reaction Zr(CH3)* + H* → Zr* + CH4* on Al-terminated D023-ZrAl3(110) by rev-vdW-DF2 (remark: the saddle is only one stage's, and another may be higher; DFT didn't follow the whole path) -> d(Zr–C) at the transition state for the bond being cleaved 2.29 Å, length of the forming C-H bond in the transition state 1.58 Å, rigid-slab imaginary frequency at the first-order saddle point, given as a positive number 1021 cm⁻¹, Bader charge on the adsorbate in the transition state (net) 0.31 e, zero-point energy contribution to the forward activation barrier 0.03 eV